Simulation summary

| Crystal | Space group | Case | Theory | Remark | Result | experimental value |
|---|---|---|---|---|---|---|
| Pb2SeTe | Pmmn | - | PET-OMat-S (machine-learned potential) | - | E_form -0.48 eV/atom | - |
| orthorhombic Fe1 P2 Ru1 | No. 26 | - | GGA-PBEsol | - | lattice parameter along the a axis 3.045 Å; lattice parameter b 5.962 Å; unit cell dimension c 5.296 Å | - |
| CdI2-type hafnium disulfide | - | - | DSH | - | calculated largest spacing between adjacent energy levels near the Fermi level 2.143 eV; calculated ε(lowest unoccupied) − ε(highest occupied) 2.143 eV | band gap 2.0 eV (indirect) |
| In6AsSb5 | Amm2 | (010) surface, 8.9 Å film | EV93 | - | electron work function 3.82 eV | - |
| tetragonal Al5 Fe4 Ir1 | No. 123 | - | r2SCAN meta-GGA | doubtful: it relaxed to a cell whose proportions differ from the given one's by over 8% | density of states within about 0.2 eV of the Fermi energy 0.578 states/eV per atom; spin polarisation of the electronic states near the Fermi level -51.53 %; C11 153.4 GPa; C12 165.4 GPa; C13 84.27 GPa; C33 348.2 GPa | - |
| cubic Cl6 Rb2 Re1 | No. 225 | (111) face, film thickness 17.2 Å | GGA-PBEsol | not the ground state | maximum site-projected spin moment 1.915 μ_B | - |
| hexagonal Ga2 Ru1 Sc3 Zn3 | No. 189 | - | GGA-PBEsol | - | density of states within about 0.4 eV of the Fermi energy 0.778 states/eV per atom; shear modulus (VRH average) 34.74 GPa; aggregate Young's modulus Y (VRH) 93.27 GPa; C11 131.9 GPa; C12 74.97 GPa; C13 85.40 GPa | - |
| tetragonal calcium fluoride | No. 136 | - | GGA-PBEsol | - | C44 25.30 GPa; Poisson's ratio (Voigt–Reuss–Hill average) 0.346 | CaF2 (fluorite, Fm-3m): Poisson's ratio 0.29 (isotropic polycrystal average) |
| AuInSn | Cm | neutral Au vacancy (site 1 of 4), 36-atom cell, from the pure elements | r2SCAN meta-GGA | - | defect formation enthalpy ΔH_f 1.07 eV | - |
| hexagonal Hf1 W2 | No. 194 | tungsten-site tantalum (6-fold site), 1 out of 24 | GGA-PBEsol | - | substitution energy E_sub 0.21 eV | - |
| Cu2In | Cmcm | (001) surface, 6.4 Å film | r2SCAN meta-GGA | - | E_surf 1.01 J/m^2 | - |
| GeSiC3 | Cm | neutral Ge-on-Si antisite, 50-atom cell | r2SCAN meta-GGA | - | mean outward displacement of first-shell atoms from the defect site 0.072 Å; maximum displacement of a host atom from its unrelaxed position 0.094 Å | - |
| tetragonal Cs1 K3 Na4 Se2 Te2 | No. 107 | - | GGA-PBEsol | - | conduction-band effective mass 0.23 m_0 | - |
| cubic Fe13 Ge3 | No. 221 | germanium-site gold, 1 out of 6 | GGA-PBEsol | - | substitution energy E_sub 1.72 eV | - |
| tetragonal Al1 Mn2 Mo1 | No. 123 | - | PBEsol+DMFT | - | largest persistent d-electron local moment in the paramagnet 0.537 μ_B; highest instantaneous on-site magnetic moment of the d electrons 2.005 μ_B; m*/m_band 1.598 | - |
| CoGaGe | F-43m | (110) surface, 7.9 Å film | PET-OMat-S (machine-learned potential) | - | E_surf 1.11 J/m^2 | - |